DFT results

* diamond cubic Si (Fd-3m), Pt on Si's site next to S on Si's site, in its lowest form at each charge: r2SCAN relaxation volume for q = +2, E_F at the VBM -3.2 Å3, Ω_rel for q = +2 with E_F at the conduction-band minimum -8.8 Å3, gradient of formation energy against tensile biaxial strain, (001) plane, charge +2, p-type limit (E_F at VBM) 24 meV/%, dE_f/dε for uniaxial stress ∥ [110] (ε > 0 in tension, q = +2, E_F = E_VBM, min. over orientations) -52 meV/%, formation energy change per unit tensile strain under [110] uniaxial stress, highest value over orientations, q = +2, E_F at the valence band maximum 74 meV/%
* reaction of adsorbed Ta(CH₃O)₂(NH₂) with adsorbed H to form adsorbed Ta(CH₃O)(NH₂) and CH₃OH on the N-terminated (101̄1) surface of ε-TaN: optB88-vdW//rev-vdW-DF2 (remark: this method puts whole depositions too far uphill) reaction energy for separately adsorbed reactants and products 1.47 eV
* polar Pca2₁ Hf₀.₅Zr₀.₅O₂ containing Mg on 3.12% of cation sites together with compensating O-site vacancies on 1.56% of O sites, film orientation (001), +1% biaxial strain, Zr₁₆Hf₁₅MgO₆₃ simulation cell, one quasi-random structure: r²SCAN+rVV10 average polar anion displacement relative to the fluorite structure 0.262 Å
* Ru (P6₃/mmc), ordered alloy with Nb substituting for 1 of 16 Ru atoms, P6̄m2 Ru₁₅Nb cell, zero net charge, [0001] tensile loading, transverse and shear stresses relaxed: r2SCAN volume change at 11.1% tensile strain 6.6 %, volume change at 12.5% tensile strain 7.3 %, volume change at 15% tensile strain 8.6 %
* wurtzite AlN (P63mc), Hf on Al's site next to Hf on Al's site, charge +1, spin 1/2, about Cs symmetry, nucleus: Al with 4 N at 1.85 to 1.90 Å, 3.24 Å from the atom with the most spin: DD-PBE0 on HSE06 geometries ²⁷Al C_Q -3.72 MHz, net unpaired spin inside the atomic Voronoi polyhedron 0.007 electrons
* a-ZrO₂ on a-SiO₂, Si atom (bonded to 4 O at 1.61 to 1.64 Å; 3.5 Å from the defect's centre; 2.4 Å into the amorphous SiO2 from the interface) at interstitial H (charge +1; 2.0 Å into the amorphous SiO2 from the interface) in a stack: HSE06 (remark: one small model of the interface) net charge on Si from ground-state IAO population analysis 1.80 e
* BAs (space group F-43m) doped with Mg to 1.1×10²¹ cm⁻³ (3.12% substitution of B), periodically repeated neutral dopants, lattice constants fixed at the undoped r2SCAN values, no SOC: TASK on r²SCAN geometries (remark: not checked against measurements) E_V − E_F (undoped host with the same number of holes in jellium) 0.440 eV
* In-Ga-Zn oxide (amorphous, 3:1:1 metal atomic ratio), O atom (bonded to 1 In, 1 Ga and 1 Zn; 2.37 Å from the defect) at an O vacancy (charge 0; the missing O was bonded to 1 In and 2 Ga; nearest metals In at 1.4 Å, Ga at 1.8 Å, Ga at 2.3 Å, In at 3.5 Å and In at 3.5 Å): r2SCAN (remark: not checked against measurements; a learned potential made the glass; it may ionize in a larger cell; with the core hole its sign may differ) initial-state O 1s core-level binding energy shift relative to the O average in the defect-free film -0.49 eV, O 1s binding energy shift in the initial-state approximation, relative to the same atom without the defect 0.49 eV
* RuO₂ (P4₂/mnm), phosphorus trapped by the ruthenium vacancy, P coordinated by 6 O: r2SCAN (remark: not checked against measurements; run without spin, though r2SCAN would give the crystal moments) vacancy trapping energy of interstitial phosphorus neglecting zero-point energy (positive when trapping is favorable) 5.48 eV, interstitial P–vacancy binding energy including zero-point energy (positive = attractive) 5.52 eV
* a single Ga adatom on 4H-SiC(0001), with one H on each top Si atom: r²SCAN+rVV10 (remark: this method missed its lab check on barriers; may depend on the cell and k-mesh) E_d (hopping, easiest direction) 0.033 eV
* AuAl₂ (Fm3̄m), Pt solute, chemical-potential range limited by precipitation of the pure elements or by vacancies forming spontaneously, without other compounds as competing phases: RPBE on r²SCAN geometries (remark: the same calculation in r2SCAN missed its lab check; this route is in doubt) activation energy for Al-vacancy-mediated diffusion at equilibrium under Au-rich conditions, referenced to the most stable site 2.67 eV, activation energy for Al-vacancy-mediated diffusion at equilibrium under Al-rich conditions, referenced to the most stable site 5.18 eV
* Cd in place of Al at the 180° domain wall on (11-20) in wurtzite AlN, the armchair inversion boundary, charge -1, one defect per 107 Å² of wall: r²SCAN on r²SCAN+rVV10 geometries (remark: not checked against measurements; uncorrected for its images' field, which can attract the wall) trapping energy of the defect at the domain wall, positive if attractive 0.032 eV, absolute energy difference between the two domains 0.000 eV
* In-Ga-Zn oxide (amorphous, 1:1:4 metal atomic ratio), O atom (bonded to 4 Zn; 3.51 Å from the defect) at an O vacancy holding one H (charge -1; as H on metal; the missing O was bonded to 1 In and 2 Zn; nearest metals Zn at 1.6 Å, Zn at 1.8 Å, In at 1.8 Å, In at 2.8 Å and Zn at 2.8 Å): HSE06 on r²SCAN geometries (remark: such values missed their lab check; a learned potential made the glass; metals trap two of the electrons, and in HSE06 such forms are almost never as stable as charge +1) ¹⁷O C_Q 0.95 MHz
* amorphous InGaZnO4 (cooled at 3 K/ps), Ga atom (with a share of the trapped electrons; neighbours O at 1.94, 1.98, 2.07 and 2.25 Å; nearest metal Zn at 2.53 Å; 1.91 Å from the defect) at an O vacancy holding one H (charge -1; as H on metal; the missing O was bonded to 1 In, 1 Ga and 2 Zn; nearest metals Zn at 1.3 Å, Ga at 1.9 Å, Zn at 1.9 Å, In at 2.6 Å and Ga at 3.2 Å): HSE06 on r²SCAN geometries (remark: such values missed their lab check; a learned potential made the glass; it may ionize in a larger cell; metals trap two of the electrons, and in HSE06 such forms are almost never as stable as charge +1) ⁷¹Ga quadrupolar coupling constant C_Q -19.6 MHz, η (EFG) 0.51
* α-GaN, nearest-neighbor Cd_Ga–Al_Ga pair, charge -1, atom: Al with 4 N at 1.84 to 1.91 Å, part of the defect: HSE06 ΔSCF on r²SCAN geometries (remark: such values missed their lab check, which had only other elements) Al 2p core-level binding energy shift relative to substitutional Al on the Ga site in charge state 0 -0.57 eV
* indium zinc oxide (amorphous, 1 In per 1 Zn), 36 Zn atoms, melt-quench model no. 5, without defects: r2SCAN (remark: not checked against measurements; a learned potential made the glass) initial-state Zn 1s core-electron binding energy (CEBE) relative to the mean of all Zn atoms, averaged across the 29 with bonds to 4 O 0.00 eV, initial-state Zn 1s core-electron binding energy (CEBE) relative to the mean of all Zn atoms, averaged across the 6 with bonds to 5 O -0.08 eV
* amorphous In-Ga-Zn oxide (In:Ga:Zn = 3:2:1), O atom (bonded to 3 Ga; 3.52 Å from the defect) at an O vacancy holding two H (charge +2; as one H on metal and a hydroxyl; the missing O was bonded to 1 In, 1 Ga and 1 Zn; nearest metals Zn at 1.9 Å, Ga at 1.9 Å, In at 2.3 Å, Ga at 3.3 Å and In at 3.7 Å): HSE06 on r²SCAN geometries (remark: such values missed their lab check; a learned potential made the glass) ¹⁷O C_Q 5.98 MHz
* one Ne atom on free-standing graphene with a divacancy whose 4 rim atoms each carry one H: r²SCAN+rVV10 vibrational zero-point correction to the saddle-point energy for permeation, measured from the free gas 0.051 eV
* gas-phase dissociative electron attachment e⁻ + ZrCl3(dmae) → ZrCl2(dmae)⁻ + Cl, dmae: 2-dimethylaminoethoxo: B2GP-PLYP-D3(BJ)//ωB97X-D3(BJ) (remark: not checked against measurements) thermochemical threshold E_th(0 K) 4.47 eV
* GaF₃(011̄2) slab at its fivefold-coordinated site, reaction Ga(OH)3* → Ga vacancy + Ga(OH)3(g) at a top Ga atom (originally bonded to 5 F), lateral cell area of 2.01 nm²: HSE06-D3(BJ)//r²SCAN+rVV10 (remark: not checked against measurements) etch product desorption energy 5.18 eV
* ferroelectric LiNbO₃, Cd_Li, chemical potentials referenced to the elemental phases: HSE06 (remark: not checked against measurements) formation energy (E_F = E_g/2) 1.90 eV, ground-state defect charge for E_F − E_V = E_g/2 1 e, formation energy E_f of the defect with charge +1 for a Fermi level at the top of the valence band -0.66 eV, formation energy E_f of the defect with charge 0 for a Fermi level at the top of the valence band 4.01 eV
* 3C-SiC (F-43m) at a substitutional Cd doping level of 7.6×10²⁰/cm³ (1.56% of Si sites), ordered array of charge-neutral dopants, undoped r2SCAN cell parameters, dopant point group -43m: r2SCAN (remark: not checked against measurements) average Cd nearest-neighbor distance 2.155 Å, off-centre displacement of cadmium 0.00 Å, mag. moment/dopant 2 Bohr magnetons, mean undoped-host bond length at the substitution site 1.887 Å
* HfSiO₄ (I4₁/amd), nearest-neighbor N_O–F_O pair, charge +1, spin 1/2, about Cs symmetry, nucleus: N with 1 Si at 1.74 Å and 2 Hf at 2.19 to 2.28 Å, part of the defect and with the most spin: PBEsol on HSE06 geometries isotropic part of the nitrogen-14 hyperfine tensor 17.5 MHz, axial part b of the ¹⁴N hyperfine interaction (A∥ = a_iso + 2b) 35.4 MHz, quadrupolar coupling constant C_Q for nitrogen-14 5.26 MHz, net unpaired spin inside the atomic Voronoi polyhedron 0.790 electrons
* Ga dangling bond with As, As, O back bonds plus an extra S, near the interface of Al₂O₃ and cation-terminated In₀.₅Ga₀.₅As(001), 0.4 Å deep in In₀.₅Ga₀.₅As, from interface 1 at its cation-terminated top (001) face bordering Al₂O₃: HISS (remark: one site in one model; a lower structure may be missing; the passivant also bonds to other atoms; the same calculation in HSE06 missed its lab check) +1/-1 CTL relative to the In₀.₅Ga₀.₅As VBM 0.55 eV
* interstitial O in amorphous Ga-Zn-O with an Ga/Zn atomic ratio of 1/5, site-averaged: HISS (remark: a learned potential made the glass; not checked against measurements; it may sooner change its charge at most sites; a lower hop is often missed) lowest single-hop barrier (charge 0, the O-O bond passes to another pair of O) 1.87 eV
* monoclinic HfO₂ (P2₁/c), Bi_Hf, charge 0, spin 1/2, about C1 symmetry, nucleus: O with 3 Hf at 2.15 to 2.22 Å, 1 Bi at 2.26 Å and 1 O at 2.47 Å, 2.26 Å from the atom with the most spin: r²SCAN on HSE06 geometries (remark: this charge is never the stable one) oxygen-17 quadrupole coupling constant (QCC) -2.19 MHz, net unpaired spin inside the atomic Voronoi polyhedron 0.131 electrons
* amorphous In-Ga-Zn oxide (In:Ga:Zn = 2:3:1), Ga atom (bonded to 5 O; 3.78 Å from the defect) at an O vacancy with one H 3.0 Å away (charge -1; as H on metal; the missing O was bonded to 2 Ga and 1 Zn; the metals nearest to the vacant site are Zn at 1.8 Å, In at 2.0 Å, In at 2.5 Å, Ga at 3.3 Å and Ga at 3.5 Å): r2SCAN (remark: not checked against measurements; a learned potential made the glass; metals trap two of the electrons, and in HSE06 such forms are almost never as stable as charge +1; includes a lasting rearrangement of the glass; without the cell's charged background, about 0.2 eV higher per unit of positive charge; with the core hole its sign may differ) initial-state Ga 1s core-level binding energy shift relative to the Ga average in the defect-free film -0.06 eV, Ga 1s binding energy shift in the initial-state approximation, relative to the same atom without the defect 0.09 eV
* antiferrodistortive SrTiO₃, Au_Ti, total magnetic moment 0 μB for q = -1 and 1 μB for q = -2: r2SCAN (remark: one charge is never the lowest (negative U); depends on the cell's size; may include a distortion of the host itself; from an extrapolated curve; such barriers missed their lab check, and real ones can be far lower) activation barrier for capture of an electron at charge -1, Marcus model 0.10 eV, Marcus hole-capture barrier, q = -2 0.21 eV
* bare Mo(110), band of the twist of CH2 bonded to two Mo and O (one mode per cell) at the reacting site after the step OMe* → H2C=O* + H* (earlier: OMe is adsorbed alone), 1.1 nm² cell: r²SCAN+rVV10 (remark: such values missed their lab check in r2SCAN+rVV10; the product may have lower forms) harmonic frequency ω 1104 1/cm, harmonic frequency with H replaced by D 831 1/cm
* HfZrO₄ (Pc), nearest-neighbor Si_Hf–Al_Hf pair, polar orthorhombic phase, Hf and Zr in alternate (001) planes, charge 0, spin 1/2, about C1 symmetry, nucleus: Al with 6 O at 1.83 to 2.08 Å, part of the defect, 1.83 Å from the atom with the most spin: HSE06 (remark: a lower, rearranged state exists; the isotropic part lacks core polarization) a_iso(²⁷Al) -29.9 MHz, ²⁷Al dipolar hyperfine coupling b (A_∥ = a_iso + 2b) 1.41 MHz
* pristine Rh(111) slab, band of the C-H stretch of CH3 bonded to N (the lower in wavenumber of 2 such; 2 modes per cell) at the reacting site before the step NMe2* + H* → HNMe2 (earlier: HNMe2 dissociates at a bond to H), lateral cell size 1.0 nm²: r²SCAN+rVV10 (remark: such values missed their lab check in r2SCAN+rVV10) harmonic vibrational frequency (intensity-weighted average) 2833 1/cm, ν_anh (Morse estimate) 2690 1/cm, harmonic frequency with H replaced by D 2056 1/cm
* bixbyite Y₂O₃, Zn_Y, Y site in a shell of 6 O, mean radius 2.28 Å, charge states +2 and +1 with net moments of 3 μB and 2 μB respectively, the +1 state being metastable: HISS (remark: the same atoms are lower as another defect; the spin is unsure; such values missed their lab check) vertical photoluminescence energy for electron capture at charge +2 3.97 eV